Computed values

compound; symmetry; case; functional; remark; result
threefold-coordinated Si with back bonds to one Ge, one O and one Si near the interface of HfO2/SiO2 on Si-strained Si0.75Ge0.25(001); -; 0.6 Å into the Si0.75Ge0.25 from interface 1, the upper (001) face of Si0.75Ge0.25 against SiO2, total charge 0, reaction: Si-F + H2O → Si-OH + HF; r²SCAN; "one path at one site in one model; more than one step, with one saddle converged; only H's modes are counted, with one too many at the saddle; not checked against measurements"; "ZPE correction to the forward barrier (H) 0.013 eV; zero-point energy contribution to the forward reaction barrier for deuterium 0.009 eV; zero-point correction to the reverse barrier with hydrogen 0.030 eV; change in reverse barrier height due to zero-point energy, D case 0.021 eV; zero-point energy correction to the reaction energy, with hydrogen -0.017 eV; ZPE correction to the reaction energy (D) -0.012 eV"
gas-phase reaction Ti(MeCp)(NH2)3 → Ti(MeCp)(NH2)2 + NH2; -; -; PBE0-D3(BJ); -; "reactant Ti-N distance to the leaving group 1.906 Å; total bond order to the leaving ligand (Wiberg-Mayer analysis) 1.05; relaxed force constant (1/compliance constant) of the scissile bond 301 N/m; sum of Bader atomic charges over the leaving ligand in the reactant -0.54 e; De to unrelaxed fragments 368 kJ/mol"
Y,Sc-codoped m-HfO2 (P21/c), 6.25% Y and 6.25% Sc per cation site, compensating V_O on 3.12% of O sites; -; zero external stress, random alloy modelled by one Hf28Y2Sc2O62 SQS; r2SCAN+rVV10; -; "mean Bader charge on Y atoms 2.25 e; mean Bader charge on Hf atoms 2.72 e; mean Bader charge on Sc atoms 2.10 e; mean Bader charge on O atoms -1.37 e"
monoclinic hafnium(IV) oxide; -; substitutional Ti on the Hf site (TiHf), total magnetic moment 0 μB for q = 0 and 1 μB for q = -1; DD-r2SCAN; "the host also self-traps holes; such values missed their lab check"; spectral width of the emission at T = 0 K (h⁺ capture, initial q = -1) 0.57 eV
the aqueous equilibrium [Pb(NH3)(H2O)5]²⁺ ⇌ [Pb(NH3)(OH)(H2O)2]⁺ + 2 H2O + H⁺; -; -; r2SCAN-D4/SMD//B3LYP-D4 with 12 explicit outer waters; "the same calculation in ωB97M-V/SMD missed its lab check; the method's mean absolute error on like measurements is 2.6 log units"; acid ionization constant (pK_a) at 25 °C 5.0
Si(100)-(2×1), with one H on each dimer atom, then modified (added HF: 1.7 per nm²); -; recoil ejection of F from the surface, kick along the outward normal to the F atom, which has 1 F-Si bond to the surface and lies 0.13 Å below the highest atom, 1.18 nm² cell at 0 K; r²SCAN; this method missed its lab check on differences between elements' cohesive energies; energy to remove a neutral F atom to infinity without relaxation 6.28 eV
amorphous Si3N4 with 4.3 F and 4.3 NH per nm²; -; etch step F2(g) → F (on a further H) + F (on a further N), with the surface's N-H parted, which frees HF (the first reaction of F2 near the Si-N back bond of (*N)3SiF), at a site with one N that starts bonded to Si at 1.74, Si at 1.77 and Si at 1.79 Å, 1.16 nm² cell; r2SCAN+rVV10; "its edge-sharing tetrahedra may be unusually reactive; one patch of a glass that a learned potential made; one site of one small amorphous model; the surface is metastable, as it has a lower form"; zero-point energy difference, product minus isolated reactants 0.06 eV
formation of the TaF2Cl2⁺/F⁻ ion pair in electron collisions with free TaF3Cl2 molecules; -; -; B2GP-PLYP-D3(BJ)//ωB97X-D3(BJ); not checked against measurements; Eth (thermochemical, 0 K) 9.69 eV
reaction C2H5* + O* → CH3CH* + OH* on the Ir(111) surface; -; -; harmonic transition-state theory on r2SCAN+rVV10//rev-vdW-DF2; the same calculation in rev-vdW-DF2 missed its lab check on barriers; "log10 of the site-normalized forward rate constant in s⁻¹ at unit coverages, 200 °C 0.7; log10 of the site-normalized forward rate constant in s⁻¹ at unit coverages, 300 °C 2.8; log10 of the site-normalized forward rate constant in s⁻¹ at unit coverages, 400 °C 4.3; log₁₀(k_−1/s⁻¹), reverse step, per site with θ = 1 for each reacting adsorbate, T = 300 °C 3.2"
non-crystalline Al2O3 with 7.2 surface OH groups per square nanometer; -; "reaction C3H9OSi* + H* → C3H10OSi at a full inhibitor layer of (dimethylamino)trimethylsilane (bound by SiMe3(NMe2) + H* → SiC3H9* + C2H7N; 2.7 per nm²), 1.11 nm² surface unit cell"; transition-state theory on r2SCAN+rVV10; "this method missed its lab check on layers' densities and losses; one patch of a glass that a learned potential made; the slab has a lower form"; log10 of the desorption rate constant of the gaseous product in s⁻¹ at 250 °C 8.9
barium-doped tetragonal Hf0.5Zr0.5O2 (space group P42/nmc) with Ba on 9.38% of its cation sites and compensating vacancies on 4.69% of its O sites; -; zero external stress, random alloy modelled by one Zr15Hf14Ba3O61 SQS; r²SCAN; "not checked against measurements; the tetragonal cell is distorted, and is tetragonal only on average"; calculated energy band gap (counting any defect levels) 4.39 eV
a-InGaZnO (In:Ga:Zn = 1:3:2); -; O atom (bonded to 1 In, 1 Ga and 1 Zn at 1.81 to 2.04 Å), quenched sample no. 1, free of defects; r2SCAN with semicore states; "such values missed their lab check; a learned potential made the glass"; ¹⁷O QCC (C_Q) 4.48 MHz
gaseous GaH3(NH3); -; name: amminetrihydridogallium; ωB97M-V//ωB97X-D3(BJ); -; "H 1s contribution to the orbital from which the electron is removed in vertical ionisation 67 %; Ga 4p contribution to the orbital from which the electron is removed in vertical ionisation 28 %; portion of the vertically ionised orbital falling outside the shells occupied in the free atoms 4 %; r_rms of the orbital vacated on vertical ionisation 1.7 Å"
wurtzite Al0.75Sc0.25N with Y on 16.7% of the cation sites; -; (0001) film at +1% biaxial strain, one quasi-random Al28Sc12Y8N48 cell; r2SCAN+rVV10; -; "cell volume normalized per cation site 24.76 Å³; ratio of lattice constants c/a 1.474; mean wurtzite internal parameter u 0.4064; mean in-plane stress (tensile positive) 2.3 GPa"
Ru(0001) surface with a 1/4 ML p(2×2) oxygen adlayer in hcp hollow sites; -; "surface Ru atom (bonded to 9 Ru, and to Cl of the adsorbate; 1.2 Å below the adsorbate-free surface's top heavy atom; one of 3 alike) beside reacted SiHCl3 (split into Cl2Si (on O and Ru), H (on Ru) and Cl (on Ru)), adsorption density 0.99 nm⁻²"; r2SCAN+rVV10; other products may be lower; "shortest Ru–Ru bond length 2.57 Å; longest Ru–Ru bond 2.74 Å; Ru–Cl bond length to the adsorbate 2.47 Å"
Pr-doped m-HfO2 (P21/c), 6.25 cat% Pr, with 1.56% compensating O vacancies; -; zero external stress, random alloy modelled by one Hf30Pr2O63 SQS; HSE06; -; "direction-averaged clamped-strain static permittivity 17.5; minimum principal static dielectric constant (clamped, constant strain) 15.0; median principal value of the static relative permittivity tensor, constant strain 18.1; highest principal component of the static clamped-strain permittivity 19.5"
H interstitial near the amorphous Al2O3/amorphous InGaZnO4 interface; -; within amorphous InGaZnO4, 1.7 Å off interface 1, attached to 1 O in charge state q = +1, to 2 In in charge state q = -1; TASK; "one site in one model; the glass itself may hold the carrier; its depth differs with its charge; the same calculation in HSE06 missed its lab check"; defect level (+1/-1) above EV of a-InGaZnO4 2.19 eV
gaseous CH3F⁺; -; doublet, cation of: fluoromethane; ωB97X-D3(BJ); -; maximum H–C–H valence angle 118 degrees
gas-phase reaction SiCl(CH3)3 + HOSiH2OSiH2OH → Si(CH3)3(OSiH2OSiH2OH) + HCl; -; "second reactant: a molecular model of a pair of neighbouring silanols; surface modeled: silica"; ωB97X-D3(BJ); -; H–Cl Mayer bond order in the second product (new bond) 0.99
reaction [Ga(NH2OH)(H2O)5]³⁺ ⇌ [Ga(NH2OH)(OH)(H2O)4]²⁺ + H⁺ in aqueous solution; -; ligand, in any protonation state: hydroxylamine; ωB97M-V/SMD//B3LYP-D4 with 12 explicit outer waters; "this method missed its lab check; the method's mean absolute error on like measurements is 1.6 log units"; "acid ionization constant (pK_a) at 25 °C 1.3; standard Gibbs free energy change for the reaction at 25 °C 7.7 kJ/mol"
low quartz (silicon(IV) oxide); -; interstitial Ir (Ir_{i}), net spin moment: 2 μB for charge +1, 1 μB for charge 0, metastable defect configuration for charge +1; r²SCAN; -; "total mass-weighted distortion ΔQ (+1/0) 9.38 amu^½ Å; max. atomic displacement, +1/0 0.56 Å"
5-layer stack of GaSe in AbbA CaaC AbbA CaaC AbbA stacking; -; atomic planes listed from the bottom, A/B/C for anions and a/b/c for cations; r2SCAN+rVV10; not checked against measurements; "⟨φ⟩_5 − ⟨φ⟩_4 (layer averages of the electrostatic potential at the atoms, numbered from the lowest layer) -26.5 mV; 2D electron density gained by layer 5 from layer 4 beneath it 0.76 ×10¹² cm⁻²"
gas-phase reaction BHF2 → BHF + F; -; -; a collision-limit estimate on ωB97M(2)//PBE0-D3(BJ); not checked against measurements; "upper bound on log10(k∞/s⁻¹) at 200 °C -61.8; upper bound on log10(k∞/s⁻¹) at 300 °C -47.9; upper bound on log10(k∞/s⁻¹) at 400 °C -38.2"
adsorbate-free Cu(100); -; "Si atom (in C3H9Si; bonded to 3 C, and to 2 Cu of the surface) of the adsorbed product of the step SiMe3(NMe2) → SiMe3* + NMe2*, adsorption density 0.99 nm⁻²"; PBEsol ΔSCF on r2SCAN+rVV10 geometries; "its lab check passed, but had no case like this; the product may have lower forms"; Si 2p3/2 XPS peak position on a Fermi-referenced binding-energy scale calibrated with one measured line 99.69 eV
dissociation of gaseous VO(OH)3⁺ into V(OH)3 and O⁺; -; -; ωB97M-V//ωB97X-D3(BJ); "not checked against measurements; unsure, as CCSD(T) disagrees"; dissociation energy at 0 K 8.42 eV
anatase titanium(IV) oxide; -; substitutional Ag on the Ti site (AgTi); G0W0 from r2SCAN + r2SCAN relaxation energies; "less sure for a partly filled d or f shell; the host's gap is unsure; not converged with the cell's size; not checked against measurements"; "(+/0) level relative to the valence band maximum 0.97 eV; (2-/3-) level relative to the valence band maximum 2.68 eV"
gas-phase dissociative ionization e⁻ + 2-C5F8 → C2F5 + CF3CC⁺ (rearranged) + 2 e⁻; -; parent molecule: octafluoro-2-pentyne; B2GP-PLYP-D3(BJ)//ωB97X-D3(BJ); this method's mean absolute error is over its lab check's limit; Eth (thermochemical, 0 K) 15.36 eV
InGaZnO4 (indium gallium zinc oxide); P2/m; Li-N pair (LiZn–NO), S = 1/2 center in charge state +3 on the O site (2 Ga + 2 Zn, d_avg = 1.99 Å), symmetry close to C1, host with ordered rows of Ga and Zn; r2SCAN on HSE06 geometries; -; "N↑ − N↓ summed over all Ga atoms 0.02 electrons; N↑ − N↓ summed over all In atoms 0.01 electrons; N↑ − N↓ summed over all Li atoms 0.02 electrons; N↑ − N↓ summed over all N atoms 0.60 electrons; N↑ − N↓ summed over all O atoms 0.34 electrons; N↑ − N↓ summed over all Zn atoms 0.00 electrons"
vapor-phase ligand metathesis of SnCl4 with Zn(C2H5)2 giving Sn(C2H5)Cl3 and Zn(C2H5)Cl; -; -; ωB97X-D3(BJ); -; "length of the newly formed Sn–C bond in the first product 2.11 Å; Mayer bond order (MBO) of the newly formed Sn–C bond in the first product 1.02; charge on Sn in the first product from Hirshfeld population analysis 0.54 e; newly formed Zn–Cl bond distance in product 2 2.11 Å; Zn–Cl Mayer bond order in the second product (new bond) 1.02; Hirshfeld partial charge q(Zn) in the second product 0.50 e"
Ag–Bi pair (neutral atoms, isolated); -; ΔE = E_pair − ΣE_atom, lowest electronic state identified; scalar-relativistic ωB97M-V; not checked against measurements; "interaction energy ΔE_int at 0.4 Å 8583.6 eV; interaction energy ΔE_int at 0.45 Å 6010.6 eV; interaction energy ΔE_int at 0.5 Å 4356.0 eV; interaction energy ΔE_int at 0.6 Å 2456.0 eV; interaction energy ΔE_int at 0.7 Å 1427.0 eV; interaction energy ΔE_int at 0.8 Å 850.3 eV"
a free-standing (110) film of 8 cation layers cut from tetragonal (P42/nmc) Hf0.5Zr0.5O2; -; indexed on a 3.6 × 3.6 × 5.2 Å cell, Hf and Zr in alternate planes, bare; one-shot HSE06 on r2SCAN+rVV10 orbitals and geometries; "not checked against measurements; it may have no barrier to the lower form; only metastable; the k-mesh can miss a band edge"; average bulk-based EA of the two surfaces 2.67 eV
Si-rich hydrogenated amorphous silicon nitride (a-SiN:H, 13 at.% H, Si52N56H16 supercell); -; reaction Si-Si + H2O → Si-OH + H-Si of one molecule with one Si-Si bond, at a 2.58 Å bond chosen as representative, where the Si under attack is bound to 3 N and 1 Si and the departing Si to 3 N and 1 Si, the latter's back bonds at 100°, 117° and 123° to the bond; PBE0-D3(BJ) on r2SCAN+rVV10 geometries; "not checked against measurements; the glass is a bond-switching model"; energy of the unreacted molecule adjacent to the bond vs. the isolated molecule and guest-free glass 0.14 eV